Calculated properties

amorphous InGaZnO4, O atom (neighbours Ga at 1.84 Å (which has 4 O), Ga at 2.09 Å (5 O), Zn at 2.25 Å (5 O), In at 2.25 Å (6 O)), defect-free, quenched sample 1, 1 eV broadening, energy scale calibrated to ZnO's measured peak
functional: r2SCAN with a full core hole
remark: not checked against measurements; a learned potential made the glass
peak cross-section of the O K-edge absorption (1st of 2 peaks): 1.19 Mb
peak cross-section of the O K-edge absorption (2nd of 2 peaks): 0.91 Mb